First-principles data

Compound, Symmetry, System, Method, Remark, Result
AsCu₃Se₄, P-43m, P = 1 GPa, HSE06, without LO-TO splitting, top zone-centre optical mode 253 cm⁻¹
beryllium sulfide BeS, P-3m1, -, r2SCAN+D3(BJ), doubtful: two programs disagree under rev-vdW-DF2, lattice thermal conductivity κ_L along c at 300 K 3.740 W/(m K)